crystal & symmetry & functional & result \\
\hline
CaMg₂Co₉ & #166 & DFT (r2SCAN) & bulk modulus 120 GPa \\
CsAu₂SbSe₄ & #23 & r²SCAN+rVV10 & electron density of states mass 0.82 m_e; effective density of conduction states at 300 K 1.9e+19 per cm³; distance to the next conduction band 1.20 eV; hole mass 0.77 m_e; hole density of states mass 0.93 m_e; effective density of valence states at 300 K 2.2e+19 per cm³ \\
Ag3CuF6 & R-3 & DFT (r2SCAN) & net moment 0.0 μB/atom \\
VPd8Al2 & C2/m & DFT (r2SCAN) & mean Bader basin volume (V) 10.4 Å³; mean Bader basin volume (Pd) 17.2 Å³; mean Bader basin volume (Al) 6.0 Å³ \\